DFT results

Compound	Symmetry	Case	Method	Remark	Result
SiO2 film on the Si(001) substrate	-	O atom (bonded to 2 Si at 1.63 to 1.64 Å with an angle of 149°; 1.6 Å from the defect's centre; 0.7 Å into the Si from the interface) at a Si dangling bond (backed by two Si and one O) (charge 0; spin moment 1 μB; 1.3 Å into the Si from the interface) in a stack	PBEsol ΔSCF on HSE06 geometries	atoms' shifts narrowly missed their lab check; one small model of the interface; the mean of any spin-split line; includes this model's interface dipole	core-level shift (CLS) of O 1s from its mean binding energy inside the pristine (defect-free) amorphous SiO2 -1.52 eV
bare θ-TaN(0001), ending in Ta	-	O atom (bonded to 3 Ta of the surface) of reacted HCOOH (split into CH2O (on Ta) and O (on Ta)), 1.12 nm⁻² coverage	PBEsol ΔSCF on r²SCAN+rVV10 geometries	not checked against measurements; the surface is metastable, as it has a lower form; other products may be lower	O 1s BE shift (after adding the work function of the surface without adsorbates, reference: O attached to C in HCOOH vapor) -3.09 eV
rutile TiO2	-	substitutional Ni impurity at the Ti site, charge 0, atom: O with 1 Ni at 1.89 Å and 2 Ti at 1.93 to 2.00 Å, 1.9 Å from the defect	HSE06 ΔSCF on r²SCAN geometries	such values missed their lab check; metastable, as the same atoms form a lower defect; the ground state's spin is unsure	O 1s core-level shift relative to the perfect crystal 0.03 eV
amorphous Ga-Zn oxide (Ga:Zn = 5:1)	-	O atom (neighbours Ga at 1.87 Å (which has 4 O), Ga at 1.95 Å (5 O), Ga at 1.98 Å (4 O); 2.55 Å from the defect) at an O vacancy holding one H (charge -1; as H on metal; the missing O was bonded to 3 Ga; nearest metals Ga at 1.6 Å, Ga at 1.7 Å, Ga at 2.2 Å, Ga at 3.2 Å and Ga at 3.3 Å)	HSE06 ΔSCF on r²SCAN geometries	not checked against measurements; a learned potential made the glass; metals trap two of the electrons; without the cell's charged background, about 0.2 eV higher per unit of positive charge	EB(O 1s) − ⟨EB(O 1s, defect-free film)⟩ -0.27 eV
amorphous ternary oxide containing gallium and zinc in a mole ratio of 1 to 1	-	O atom (neighbours Ga at 1.85 Å (which has 4 O), Ga at 1.85 Å (4 O), Zn at 2.21 Å (4 O), Zn at 2.36 Å (5 O)), quenched, defect-free, sample ID 4	r²SCAN ΔSCF	not checked against measurements; a learned potential made the glass	EB(O 1s) − ⟨EB(O 1s, defect-free film)⟩ 0.09 eV
α-quartz SiO2	P3_221, no. 154	complex of a substitutional Hf impurity at the Si site and an interstitial Cu atom, charge +1, atom: O with 1 Si at 1.63 Å, 1 Hf at 1.97 Å and 1 Cu at 2.05 Å, 2.0 Å from the defect	HSE06 ΔSCF on r²SCAN geometries	such values missed their lab check	O 1s core-level shift relative to the perfect crystal 0.67 eV
bare Cu(111) slab	-	O atom (bonded to N, and to Cu of the surface) of intact adsorbed Co(CO)3(NO), 1.14 nm⁻² coverage	PBEsol ΔSCF on r²SCAN+rVV10 geometries	not checked against measurements	O 1s BE shift (after adding the work function of the surface without adsorbates, reference: O attached to N in Co(CO)3(NO) vapor) -4.92 eV
(0001)-oriented β-Si3N4 with surface concentrations of 6.0 × 10¹⁴ NH2/cm² and 6.0 × 10¹⁴ NH/cm²	-	O atom (in C9H21O3Ti; bonded to C and Ti; one of 3 alike) of the adsorbed product of the step N-H* + Ti(OiPr)4 → N-Ti(OiPr)3* + iPrOH, 0.67 nm⁻² coverage	r²SCAN ΔSCF on r²SCAN+rVV10 geometries	not checked against measurements; the product may have lower forms	O 1s CLS relative to the O bonded to C and Ti in gas-phase titanium(IV) isopropoxide, Ti(OiPr)4 -0.90 eV; initial-state part of the O 1s shift (relative to O bonded to C and Ti in gaseous Ti(OiPr)4) -0.09 eV
HfO2 film on the Si(001) substrate	-	O atom (bonded to 3 Hf at 2.00 to 2.12 Å; 2.6 Å from the defect's centre; 3.8 Å into the amorphous HfO2 from the interface) at an O vacancy (charge 0; 3.2 Å into the amorphous HfO2 from the interface) in a stack	HSE06 ΔSCF	atoms' shifts narrowly missed their lab check; one small model of the interface	core-level shift (CLS) of O 1s from its mean binding energy inside the pristine (defect-free) amorphous HfO2 0.33 eV
a-SiO2/a-InGaZnO4 stack	-	O atom (bonded to 1 Zn at 1.99 Å and 2 In at 2.04 Å; 3.5 Å from the defect's centre; 1.2 Å into the amorphous InGaZnO4 from the interface) at an O vacancy with added H (charge +1; 1.3 Å into the amorphous SiO2 from the interface) in a stack	PBEsol ΔSCF on HSE06 geometries	atoms' shifts narrowly missed their lab check; one small model of the interface; includes a wider rearrangement of the stack; atoms move off their sites; the passivant doesn't stay bonded at the defect; a lower structure may be missing	core-level shift (CLS) of O 1s from its mean binding energy inside the pristine (defect-free) amorphous InGaZnO4 -0.06 eV; initial-state part of ΔEB(O 1s) w.r.t. the mean EB of interior sites in amorphous InGaZnO4 with the defect absent -0.06 eV; final-state relaxation component of the oxygen 1s photoemission shift from the average line inside the amorphous InGaZnO4 before the defect is introduced 0.00 eV
4H-SiC(0001) with an overlayer of Al2O3	-	O atom (bonded to 3 Al at 1.78 to 1.85 Å; 3.2 Å from the defect's centre; 2.7 Å into the amorphous Al2O3 from the interface at the Si face (0001) of 4H-SiC) at an O vacancy (charge +2; 2.9 Å into the amorphous Al2O3 from the interface at the Si face (0001) of 4H-SiC) in a stack	HSE06 ΔSCF	atoms' shifts narrowly missed their lab check; one small model of the interface; includes a wider rearrangement of the stack; atoms move off their sites	core-level shift (CLS) of O 1s from its mean binding energy inside the pristine (defect-free) amorphous Al2O3 -0.24 eV
amorphous ternary oxide containing indium and zinc in a mole ratio of 1 to 2	-	O atom (neighbours Zn at 1.97 Å (which has 5 O), Zn at 2.03 Å (4 O), Zn at 2.04 Å (4 O), Zn at 2.06 Å (4 O), Zn at 2.50 Å (5 O); 2.85 Å from the defect) at an O vacancy holding one H (charge -1; as H on metal; the missing O was bonded to 4 Zn; nearest metals Zn at 1.7 Å, Zn at 1.8 Å, Zn at 2.3 Å, Zn at 3.2 Å and Zn at 3.4 Å)	LAK ΔSCF on r²SCAN geometries	not checked against measurements; a learned potential made the glass; it may ionize in a larger cell; metals trap two of the electrons, and in HSE06 such forms are almost never as stable as charge +1; includes a lasting rearrangement of the glass; without the cell's charged background, about 0.2 eV higher per unit of positive charge	EB(O 1s) − ⟨EB(O 1s, defect-free film)⟩ 0.15 eV